DFT results

At the hybrid DFT (HSE06) level, Nb2IrAl3 in P63/mmc shows a density of states within about 0.4 eV of the Fermi level of 0.399 states/eV per atom. At the optB88-vdW level, PbMn$_{4}$Sc$_{4}$Si$_{3}$ in I4mm (spins ferromagnetic) shows a density of states within about 0.4 eV of the Fermi level of 0.811 states/eV per atom, a spin polarisation near the Fermi level of -13.56 % and a largest spin moment on one atom of 2.041 μB. According to DFT-PBEsol, V$_{3}$Se in I$\bar{4}$2m (+4.5% uniaxial strain along [001], other dimensions held) has a density of states within about 0.4 eV of the Fermi level of 0.985 states/eV per atom, an energy relative to the unstrained cell of 24.17 meV/atom and a uniaxial stress, positive in tension of 11.96 GPa. According to DFT (r2SCAN), CuRu$_{3}$Ta$_{8}$ in P4/mmm has a density of states within about 0.4 eV of the Fermi level of 0.721 states/eV per atom, a shear modulus (Hill average) of 67.77 GPa, a Young's modulus (Hill average) of 185.7 GPa, an elastic constant C11 of 301.0 GPa, an elastic constant C12 of 257.4 GPa and an elastic constant C13 of 177.2 GPa. At the DFT (LDA) level, Pt5Zn3 in Pbam shows a density of states within about 0.4 eV of the Fermi level of 0.541 states/eV per atom. At the DFT (r2SCAN) level, In2AlN2As in P3m1 shows a density of states within about 0.4 eV of the Fermi level of 0.206 states/eV per atom. At the rSCAN level, Nb2CN in P-3m1 (+1.5% biaxial strain in the (10-10) plane) shows a density of states within about 0.4 eV of the Fermi level of 0.385 states/eV per atom. At the vdW-DF level, Ti$_{2}$Si$_{2}$O$_{7}$ in C2/m (+2.25% uniaxial strain along [010], other dimensions held) shows a density of states within about 0.4 eV of the Fermi level of 0.442 states/eV per atom, a spin polarisation near the Fermi level of 89.08 % and a largest spin moment on one atom of 0.911 μB. According to rVV10, Ge3Bi2Te6 in R3m has a density of states within about 0.4 eV of the Fermi level of 0.244 states/eV per atom. According to DFT (r2SCAN), CuS2C2O6Cl6 in P-1 has a density of states within about 0.4 eV of the Fermi level of 0.246 states/eV per atom. At the DFT (r2SCAN) level, Sn$_{2}$CdPbTeSe$_{3}$ in Pmmm (remark: doubtful) shows a density of states within about 0.4 eV of the Fermi level of 0.113 states/eV per atom. According to DFT (LDA), WGeSi$_{2}$O$_{8}$ in P3 has a density of states within about 0.4 eV of the Fermi level of 0.459 states/eV per atom.